Formula	Symmetry	System	Functional	Remark	Result
monoclinic Ir4CdBa3K8O16	C2	-	r2SCANh	-	density 5.51 g/cm³; energy above competing phases 37 meV/atom
monoclinic Mg12Sc3Si	P2_1/m	-	r2SCAN	-	volume 22.4 Å³/atom
Pt2Nb11N10	P3m1	-	r2SCAN	-	largest atomic moment 0.11 μB; magnetisation 0.02 T; size of the spin polarisation at Fermi level 2 %
tetragonal CoNi2NaO6(110) slab	I4_1/amd	nonmagnetic calculation	r2SCAN+U+rVV10	-	surface energy 1.40 J/m2
trigonal Cu2PbSiS4	P3_121	-	HSE06	-	magnetic moment 0.00 μB/atom
tetragonal Zn3La4Sb8	I-42m	-	r2SCAN+rVV10	-	shear modulus 36 GPa; Young's modulus 90 GPa
cubic Ni16Zr6Ge7	Fm-3m	-	r2SCAN	-	density 8.56 g/cm³; energy above competing phases -29 meV/atom; cohesive energy 5.28 eV/atom; states at Fermi level 0.58 per eV per atom
orthorhombic Ga2In12MnMgLiAs16(131) slab	Fmm2	-	r2SCAN+rVV10	-	surface energy 0.84 J/m2
CsTh2AsP2	P-3m1	(0001) surface, another cut	r2SCAN+rVV10	may be polar	surface energy 0.95 J/m2
monoclinic B2SO6(001) slab	P2_1/c	-	r2SCAN	-	surface energy 0.12 J/m2
monoclinic MoZrSc2N4(10-1) slab	P2/c	sites: 2	RPA, on RPBE's structures	-	adsorption energy of CO in the RPA -1.13 eV
CoSbSe	Pbca	(001) surface, slab: large	the study of adsorption in HSE06 (starting from r2SCAN+rVV10's structures)	-	adsorption energy of CO by HSE06 -1.53 eV